First-principles data

dissociation of adsorbed SiCl₂CH₂CHCH₂ into adsorbed SiClCH₂CHCH₂ and Cl on the Ni/Si-terminated NiSi(111) surface | r2SCAN+rVV10//rev-vdW-DF2 (remark: the same calculation in rev-vdW-DF2 missed its lab check) | activation energy (E_a) relative to the adsorbed reactant state: 0.12 eV
Al₂Ti [Cmmm, #65], randomly located titanium vacancy defects (V_Ti), 19% of Ti sites, equivalent to 6.2 per 100 total lattice sites, no thermal vibrations, isotropic average | r2SCAN + Kubo-Greenwood on PBEsol geometries (remark: not checked against measurements) | residual resistivity ρ_0: 136 micro-ohm cm | concentration-normalised residual resistivity of the defects: 22 μΩ cm per % of sites
clean Si(001)-2×1, strained by +1.5% in its plane, reaction Ge (adatom) + Si (top layer) → Ge (top layer) + Si (adatom) (an adatom's exchange into the top layer), 2.44 nm² cell | RPBE//r2SCAN+rVV10 (remark: not checked against measurements; a bare dimer is flat rather than buckled in some state; on this stretched face a flat dimer may be lower) | energy of the products relative to the reactants: 0.64 eV
3-atom Sb cluster adsorbed on Si(111) whose top Si atoms each carry one CH₃, most stable structure located, not reacted with the substrate | r2SCAN+rVV10 (remark: this method missed its lab check; may include a change of the surface itself) | −E_form per atom of the adsorbed cluster, relative to isolated adatoms (positive = stable): 1.71 eV | energy required to detach a single atom from the cluster onto the bare surface as an isolated adatom: 2.36 eV | energy released per atom on forming the adsorbed cluster from free gas-phase atoms (positive if exothermic): 1.86 eV
diffusion of the N vacancy along the (10-11) twin boundary in WC-type TaN | GGA-PBEsol (remark: not checked against measurements) | migration barrier along [12̄10]: 1.89 eV | migration barrier along [101̄2̄]: 3.92 eV | lowest activation energy for migration along the boundary minus that in the bulk: -2.01 eV | migration barrier in the easiest direction minus the bulk's, plus the segregation energy: -3.37 eV
isolated neutral Ta–Au atom pair, in the lowest electronic state located | scalar-relativistic r2SCAN | E_HOMO at R = 1.6 Å: -3.37 eV | E_HOMO at R = 1.8 Å: -3.30 eV | E_HOMO at R = 2 Å: -3.55 eV | E_HOMO at R = 2.2 Å: -3.81 eV
free-standing (110) slab of cubic (Fm-3m) HfO₂ with 7 cation layers, clean surface, symmetry-constrained | PBEsol on r2SCAN+rVV10 geometries (remark: not checked against measurements; keeps its phase only while its symmetry is held) | specific surface energy (mean of both faces): 1.6 J m-2 | energy difference E − E_m (m: bulk monoclinic P21/c phase): 700.7 meV per cation | unsigned vacuum potential jump ΔV_vac between opposite faces: 0.00 eV
Mo2N [I41/amd], free-standing 0.4 nm thick (001) film, 6 atomic layers, 300 K, current along the less conductive in-plane <100> axis | r²SCAN (remark: not checked against measurements) | conductance per unit width in the ballistic limit (Fermi energy shifted by -0.2 eV): 1.88 G₀/nm | conductance per unit width in the ballistic limit (Fermi energy shifted by -0.1 eV): 1.46 G₀/nm | conductance per unit width in the ballistic limit (Fermi energy shifted by +0.1 eV): 2.22 G₀/nm | conductance per unit width in the ballistic limit (Fermi energy shifted by +0.2 eV): 2.36 G₀/nm
amorphous In-Ga-Zn oxide (In:Ga:Zn = 2:2:1), O atom (bonded to 1 In, 1 Ga and 1 Zn at 1.84 to 2.14 Å), defect-free, quenched sample 5 | r²SCAN (remark: such values missed their lab check; a learned potential made the glass) | ¹⁷O C_Q: 3.97 MHz | asymmetry parameter of the nuclear quadrupole interaction: 0.43
one In atom on free-standing graphene with a six-atom hole (one ring) whose 6 rim atoms each carry one F | HSE06+rVV10 on r2SCAN+rVV10 geometries (remark: not checked against measurements; may not be converged; a trap on the path costs more to leave) | cross-layer diffusion barrier starting at the landing site: 0.73 eV
pristine ruthenium (0001) substrate, C atom (bonded to H and 2 C, and to Ru of the surface; C-C 1.44 Å, C-surface Ru 2.59 Å) of intact adsorbed PhSH, adsorbate coverage of 0.99 per nm² | r2SCAN ΔSCF on r2SCAN+rVV10 geometries (remark: its lab check passed, but had no case like this; at best metastable, as a reacted form is lower) | carbon 1s electron binding energy below the Fermi level after calibration against a single experimental peak: 284.70 eV
reactant-side complex (gas-phase protolysis, TaBr₅ + CH₃OH → Ta(CH₃O)Br₄ + HBr), multiplicity: singlet | ωB97X-D3(BJ) | distance between the H and Br atoms that become bonded in the reaction: 2.57 angstrom | Mayer bond order of the new H–Br bond made by the reaction: 0.02
β-Ga₂O₃ (C2/m) containing Cl_O defects at 6.3×10²⁰ cm⁻³ (1.11% of all O sites), periodic array of neutral dopants, site beside 3 Ga (1 of them tetrahedral), at the undoped r2SCAN lattice | r²SCAN (remark: not checked against measurements) | change in the Fermi level's height above the CBM on including SOC (rigid bands of the undoped host filled with as many electrons): 0.000 eV
Cu at the grain boundary of a Σ7 (321)[1̄11] symmetric tilt bicrystal of fcc Rh, taking the place of rhodium atoms, 1.23 solute atoms per square nanometre | r²SCAN | minimum Cu–Rh separation: 2.44 angstrom | Cu solute Bader net charge: 0.17 e | dilation normal to the GB plane relative to the clean GB: -0.03 angstrom
aqueous oxidation of the Si-Si bond of Si(SiH3)(OH)2-SiH3 (a cluster model of silicon) by H2O2 with H3O⁺, 3 additional explicit water molecules, 1 M preassociated etchant, stepwise oxidation | LC-ωPBE-D3(BJ)/SMD//B3LYP-D4 (remark: this method missed its lab check; in ωB97M-V/SMD it lies below a neighboring minimum, so is no barrier from that side) | first transition-state free energy with respect to infinitely separated reactants (silicon–oxygen bond formation and hydrogen transfer, 25 °C): 39.1 kJ mol⁻¹
SiMe3(NHSiMe3) adsorbed on bare CoSi2(111), ending in a Si-Co-Si trilayer, coverage 0.91 per nm², intact | r2SCAN+rVV10 | closest-contact distance between adsorbate H and surface Si atoms not bonded to each other: 2.94 angstrom
Al at the Ru(0001)/TiN(111) coincidence interface with Ti-terminated TiN, 1.01 nm² of interface per solute atom, surface cell ratio 16:13, relative rotation 13.9°, residual TiN strain 0.3% / 0.3% | RPBE (remark: the same calculation in r2SCAN missed its lab check; an idealized interface, with no sites tried inside the TiN; the conductor would break within itself first) | change in ideal work of separation per segregant atom, Rice-Wang thermodynamic model, segregant on the TiN fracture surface (negative if embrittling): 0.91 eV
gaseous ZrF(OMe)3 | PBE0-D3(BJ) | dipole moment of the molecule, μ: 2.77 D | orbital energy of the HOMO: -7.89 eV | calculated HOMO-LUMO separation: 7.51 eV | zero-point energy (ZPE): 331.1 kJ mol⁻¹ | standard molar entropy at 298 K: 483 J/(mol K) | harmonic IR peak position of the most intense band: 1209 cm-1
Cl occupying a Sc site at the coincidence-site-lattice Σ3 (112)[11̄0] symmetric tilt boundary in L1_2 Al₃Sc, one solute per 1.64 nm² of GB, occupying the Sc site that is most compressed | r²SCAN (remark: not checked against measurements; the solute relaxes over 1 Å off that site) | segregation energy from substitutional solution in the Al₃Sc bulk (negative when the solute is bound): -0.87 eV
gas-phase abstraction Cu(iPr-amd) + H → Cu(CH3CH(CH3)NC(CH3)NC(CH3)CH3) + H2, iPr-amd: N,N'-diisopropylacetamidinate | PBE0-D3(BJ)//ωB97X-D3(BJ) (remark: the same calculation in ωB97M-V missed its lab check on activation energies) | 298 K activation enthalpy for the doublet channel measured from the separated-reactant asymptote: -97.4 kJ mol⁻¹
BPSG (Si₂₈B₆P₄O₇₅ model, Si:B:P = 14:3:2), reaction Si-O + H2O → Si-OH + H-O of one molecule with one Si-O bond, at one 1.66 Å bond picked for a low transition state, with the attacked Si bonded to 4 O, and the leaving O to 1 P and 1 Si at an angle of 123° to the bond, in the product | r2SCAN+rVV10 (remark: the glass is a bond-switching model; other bonds change too; the molecule splits at another bond first) | Bader charge on the attacked Si atom: 3.25 e | Bader charge of the leaving oxygen: -1.47 e | Bader charge of the oxygen from the molecule: -1.49 e | atoms-in-molecules (AIM) net charge of the transferred hydrogen: 0.70 e
bare W(110), bis(cyclopentadienyl)dimethylhafnium adsorbed on a full inhibitor layer of (dimethylamino)trimethylsilane (bound by SiMe3(NMe2) → SiC5H14N* + ½ H2; 2.0 per nm²), less one molecule per cell,, 1.48 nm² cell | transition-state theory on rev-vdW-DF2//r2SCAN+rVV10 (remark: not checked against measurements; with estimated vibrations) | Arrhenius activation energy E_a,des for desorption of the intact molecule, T = 250 °C: 1.75 eV | common logarithm of k_des in s⁻¹ for the molecularly adsorbed species leaving intact at 150 °C: -0.5 | common logarithm of k_des in s⁻¹ for the molecularly adsorbed species leaving intact at 250 °C: 3.5 | common logarithm of k_des in s⁻¹ for the molecularly adsorbed species leaving intact at 350 °C: 6.2
acid dissociation [CrCl₃(H₂O)₃] ⇌ [CrCl₃(OH)(H₂O)₂]⁻ + H⁺ in water | ωB97M-V/C-PCM//B3LYP-D4 with no outer waters and a literature proton hydration energy (remark: the same calculation in ωB97M-V/SMD missed its lab check) | pK_a at 25 °C: 3.6
production of OCH₂CF₃⁻ plus SiCl₃ by dissociative attachment of a free electron to vapor-phase SiCl₃(OCH₂CF₃) | B2GP-PLYP-D3(BJ)//ωB97X-D3(BJ) (remark: not checked against measurements) | thermochemical threshold E_th(0 K): 2.53 eV